Simulation summary

Crystal	Space group	System	Theory	Total energy per atom referenced to zero strain [meV per atom]	σ_uniaxial (tensile > 0) [GPa]
Sr2Ge	Fm-3m	uniaxially strained by -1.5% along [111], zero transverse strain	AM05	1.205	-0.702